{"formula": "LuN", "sg": "Fm-3m", "case": "(001) surface, 11.7 Å film", "xc": "PBE", "ionization energy [eV]": 3.27}
{"formula": "GaS", "sg": "P-6m2", "case": "sheet, 1 layer", "xc": "PBE+D3(BJ)", "ionization energy [eV]": 6.31, "experiment": "GaS (P63/mmc): ionisation energy = 6.5 eV"}
{"formula": "(010)-oriented Pb2SnS3 surface", "sg": "P21/m", "case": "thickness t = 4.2 Å", "xc": "TPSS", "ionization energy [eV]": 4.79}
{"formula": "(001)-oriented bismuth(III) fluoride surface", "sg": "Pnma", "case": "thickness t = 7.6 Å", "xc": "PBE", "ionization energy [eV]": 7.71}